Computed values

Task: estimate the HISS result for the (101) surface of BaRh2Ge2 (space group I4/mmm) (7.9 Å film).
Answer: average DOS within approximately ±0.2 eV of the Fermi level 0.455 states/eV per atom

Task: estimate the DFT (PBEsol) result for the (110) surface of Mg2La3In4 (space group C2/m) (9.0 Å film).
Answer: average DOS within approximately ±0.2 eV of the Fermi level 0.732 states/eV per atom

Task: estimate the DFT (r2SCAN) result for tetragonal AuRu2Y3 (space group P4/mmm).
Answer: average DOS within approximately ±0.2 eV of the Fermi level 0.507 states/eV per atom

Task: estimate the DFT (r2SCAN) result for the (010) facet of monoclinic BiIn4 (space group C2/m) (9.4 Å film).
Answer: average DOS within approximately ±0.2 eV of the Fermi level 0.488 states/eV per atom

Task: estimate the DFT-LDA result for rhombohedral In2Au2Ni3 (space group R-3m).
Answer: average DOS within approximately ±0.2 eV of the Fermi level 0.572 states/eV per atom

Q: What does MGGAC give for monoclinic Al2Cu4Zr3 (space group C2/m)?
A: The average DOS within approximately ±0.2 eV of the Fermi level is 0.708 states/eV per atom.

Q: What does HSE03 give for CaAuCuGe2 (space group I-4m2)?
A: The average DOS within approximately ±0.2 eV of the Fermi level is 0.268 states/eV per atom.

Q: What does HSEsol give for the (001) facet of orthorhombic NiTaGe (space group Pnma) (10.7 Å film)?
A: The average DOS within approximately ±0.2 eV of the Fermi level is 0.480 states/eV per atom.